| crystal | symmetry | case | theory | remark | net magnetization [μB/atom] |
|---|---|---|---|---|---|
| monoclinic PdGd4O7 | C2/m | - | DFT-HSE06 | - | 2.33 |
| tetragonal MoCrTi2 | P4/mmm | - | DFT-HSE06 | - | 0.76 |
| tetragonal PtCoIr2 | P4mm | two-up, two-down spin sequence | DFT (LDA) | - | 0.00 |
| SrMnSi | P4/nmm | - | PBEsol+SOC | - | 0.68 |
| tetragonal Ga2Ni3IrMn2 | P-4m2 | - | DFT-PBEsol | doubtful: it relaxed to a cell whose proportions differ from the given one's by over 8% | 0.98 |
| tetragonal CoFeRu4Sc6 | P4/mmm | - | DFT-PBEsol | - | 0.12 |
| cubic PdPtFe4 | F-43m | uniaxially strained by +2% along [001], zero transverse strain | DFT-PBEsol | - | 1.68 |
| Fe3IrN | Pm-3m | - | DFT-r2SCAN | - | 1.89 |
| monoclinic Hf2VSeS5 | Cm | P = 2 GPa | rVV10+SOC | - | 0.11 |
| tetragonal Au7CoSi2 | I4/mmm | at the lattice parameters of CoPt7Si2 | DFT-r2SCAN | - | 0.20 |
| monoclinic Mn2CaTl2Te4 | C2/m | - | DFT-HSE06 | - | 0.00 |
| MoMnIrGe | F-43m | +2% uniaxial strain along [001] | WC | doubtful | 0.53 |
| MnFe8Pt2Ni | Pmm2 | - | DFT-r2SCAN | - | 2.27 |
| triclinic PdCo3Fe | P-1 | - | MS-B86bl | - | 1.70 |
| MnCu2Zn | P4/mmm | -1.5% biaxial strain in the (001) plane, other dimensions held | DFT-HSE06 | - | 0.00 |
| trigonal MnMgTeO6 | P312 | P = 8 GPa | DFT-r2SCAN | not the ground state | 0.33 |
| tetragonal SnMnTl2Te4 | I-42m | -1% biaxial strain parallel to (001) | DFT-HSE06 | - | 0.00 |
| CoCuSn | I4mm | at 8 GPa | PBEsol+SOC | - | 0.21 |
| Sc4TiTe3 | Pm-3m | - | r2SCAN+SOC | doubtful | 0.53 |
| monoclinic Pt3Co7Fe2 | Cm | -3% biaxial strain parallel to (001) | DFT-HSE06 | doubtful: the cells may be in different spin or electronic states, so their differences needn't come from the stated change | 1.75 |
| Co3GeTe4 | I-42m | - | DFT-HSE06 | - | 1.12 |
| tetragonal CrLaCl2F4 | I4/mmm | +2% biaxial strain parallel to (001) | HSE12s | - | 0.38 |
| Ti2Cu3Al | Cmmm | - | HSE12s | doubtful: it relaxed to a cell whose proportions differ from the given one's by over 8% | 0.47 |
| hexagonal MoTiS2Te2 | P-6m2 | - | DFT (LDA) | doubtful: the smearing may have much effect on the result | 0.00 |
| BaMnSb2O8 | C2/m | - | DFT-HSE06 | - | 0.25 |
| tetragonal Fe2HfB2 | I4/mmm | +1.5% biaxial strain in (001), no Poisson relaxation | DFT-PBEsol | - | 0.00 |
| Mg2IrO4 | P2/m | - | DFT-r2SCAN | - | 0.14 |
| tetragonal In5NiMn4 | P4/mmm | - | DFT-PBEsol | - | 1.14 |
| melilite-type MnSr2Ge2OS6 | - | FM ordering | DFT-HSE06 | - | 0.42 |
| tetragonal CoIrV6 | I4/mmm | - | DFT-r2SCAN | - | 0.20 |
| FeCo3Si2 | C2/m | at 2.5 GPa | DFT-r2SCAN | - | 0.96 |
| VZnGa | P63/mmc | at 3 GPa | PBEsol+D3(BJ)-ATM | - | 0.32 |